Computed values

Q: What does DFT-r2SCAN give for Pu<sub>2</sub>(CN<sub>2</sub>)<sub>3</sub> in No. 12?
A: The one-dimensional r.m.s. amplitude of vibration of plutonium atoms at 0 K is 0.030 angstrom, the one-dimensional r.m.s. amplitude of vibration of carbon atoms at 0 K is 0.058 angstrom and the one-dimensional r.m.s. amplitude of vibration of nitrogen atoms at 0 K is 0.064 angstrom.

Task: estimate the DFT-r2SCAN result for Y<sub>3</sub>AlTiS<sub>7</sub> in No. 173.
Answer: one-dimensional r.m.s. amplitude of vibration of yttrium atoms at 0 K 0.042 angstrom, one-dimensional r.m.s. amplitude of vibration of aluminum atoms at 0 K 0.050 angstrom, one-dimensional r.m.s. amplitude of vibration of titanium atoms at 0 K 0.044 angstrom and one-dimensional r.m.s. amplitude of vibration of sulfur atoms at 0 K 0.051 angstrom

Q: What does r²SCAN+rVV10 give for RbAuI3 in C2/m?
A: The one-dimensional r.m.s. amplitude of vibration of rubidium atoms at 0 K is 0.067 angstrom, the one-dimensional r.m.s. amplitude of vibration of gold atoms at 0 K is 0.042 angstrom and the one-dimensional r.m.s. amplitude of vibration of iodine atoms at 0 K is 0.053 angstrom.

Task: estimate the DFT-r2SCAN result for SrAl2P2 in P63/mmc.
Answer: one-dimensional r.m.s. amplitude of vibration of strontium atoms at 0 K 0.042 angstrom, one-dimensional r.m.s. amplitude of vibration of aluminum atoms at 0 K 0.053 angstrom and one-dimensional r.m.s. amplitude of vibration of phosphorus atoms at 0 K 0.050 angstrom

Task: estimate the r²SCAN+rVV10 result for Cs<sub>2</sub>Pd<sub>3</sub>Se<sub>4</sub> in No. 69.
Answer: one-dimensional r.m.s. amplitude of vibration of cesium atoms at 0 K 0.049 angstrom, one-dimensional r.m.s. amplitude of vibration of palladium atoms at 0 K 0.041 angstrom and one-dimensional r.m.s. amplitude of vibration of selenium atoms at 0 K 0.045 angstrom

Q: What does DFT-r2SCAN give for γ-Zn<sub>3</sub>(PO<sub>4</sub>)<sub>2</sub> in No. 14?
A: The one-dimensional r.m.s. amplitude of vibration of zinc atoms at 0 K is 0.045 angstrom, the one-dimensional r.m.s. amplitude of vibration of phosphorus atoms at 0 K is 0.041 angstrom and the one-dimensional r.m.s. amplitude of vibration of oxygen atoms at 0 K is 0.060 angstrom.

Q: What does r²SCAN+U give for LiFeO2 in Pna21?
A: The one-dimensional r.m.s. amplitude of vibration of lithium atoms at 0 K is 0.081 angstrom, the one-dimensional r.m.s. amplitude of vibration of iron atoms at 0 K is 0.041 angstrom and the one-dimensional r.m.s. amplitude of vibration of oxygen atoms at 0 K is 0.057 angstrom.

Q: What does DFT-r2SCAN give for ThCu<sub>2</sub> in No. 191?
A: The one-dimensional r.m.s. amplitude of vibration of thorium atoms at 0 K is 0.033 angstrom and the one-dimensional r.m.s. amplitude of vibration of copper atoms at 0 K is 0.047 angstrom.

Task: estimate the DFT-r2SCAN result for B20 PtAl in P213.
Answer: one-dimensional r.m.s. amplitude of vibration of platinum atoms at 0 K 0.030 angstrom and one-dimensional r.m.s. amplitude of vibration of aluminum atoms at 0 K 0.048 angstrom

Task: estimate the r²SCAN+rVV10 result for NaHoSe<sub>2</sub> in No. 166.
Answer: one-dimensional r.m.s. amplitude of vibration of sodium atoms at 0 K 0.072 angstrom, one-dimensional r.m.s. amplitude of vibration of holmium atoms at 0 K 0.035 angstrom and one-dimensional r.m.s. amplitude of vibration of selenium atoms at 0 K 0.042 angstrom

Q: What does r²SCAN+U give for Mg<sub>2</sub>FeTaO<sub>6</sub> in No. 146?
A: The one-dimensional r.m.s. amplitude of vibration of magnesium atoms at 0 K is 0.049 angstrom, the one-dimensional r.m.s. amplitude of vibration of iron atoms at 0 K is 0.038 angstrom, the one-dimensional r.m.s. amplitude of vibration of tantalum atoms at 0 K is 0.027 angstrom and the one-dimensional r.m.s. amplitude of vibration of oxygen atoms at 0 K is 0.053 angstrom.

Q: What does DFT-r2SCAN give for Cu2ZnSnS4 in P-42c?
A: The one-dimensional r.m.s. amplitude of vibration of copper atoms at 0 K is 0.053 angstrom, the one-dimensional r.m.s. amplitude of vibration of zinc atoms at 0 K is 0.048 angstrom, the one-dimensional r.m.s. amplitude of vibration of tin atoms at 0 K is 0.038 angstrom and the one-dimensional r.m.s. amplitude of vibration of sulfur atoms at 0 K is 0.050 angstrom.

Task: estimate the r²SCAN+U result for Ba<sub>2</sub>Mn(OH)<sub>6</sub> in No. 14.
Answer: one-dimensional r.m.s. amplitude of vibration of barium atoms at 0 K 0.040 angstrom, one-dimensional r.m.s. amplitude of vibration of manganese atoms at 0 K 0.048 angstrom, one-dimensional r.m.s. amplitude of vibration of oxygen atoms at 0 K 0.071 angstrom and one-dimensional r.m.s. amplitude of vibration of hydrogen atoms at 0 K 0.143 angstrom

Q: What does DFT-r2SCAN give for α-Gd<sub>2</sub>NCl<sub>3</sub>?
A: The one-dimensional r.m.s. amplitude of vibration of gadolinium atoms at 0 K is 0.034 angstrom, the one-dimensional r.m.s. amplitude of vibration of nitrogen atoms at 0 K is 0.055 angstrom and the one-dimensional r.m.s. amplitude of vibration of chlorine atoms at 0 K is 0.061 angstrom.

Q: What does DFT-r2SCAN give for Li<sub>4</sub>Ca(BO<sub>3</sub>)<sub>2</sub> in No. 58?
A: The one-dimensional r.m.s. amplitude of vibration of lithium atoms at 0 K is 0.083 angstrom, the one-dimensional r.m.s. amplitude of vibration of calcium atoms at 0 K is 0.048 angstrom, the one-dimensional r.m.s. amplitude of vibration of boron atoms at 0 K is 0.054 angstrom and the one-dimensional r.m.s. amplitude of vibration of oxygen atoms at 0 K is 0.059 angstrom.

Q: What does r²SCAN+rVV10 give for CaCl2-type CaBr2 in Pnnm?
A: The one-dimensional r.m.s. amplitude of vibration of calcium atoms at 0 K is 0.057 angstrom and the one-dimensional r.m.s. amplitude of vibration of bromine atoms at 0 K is 0.055 angstrom.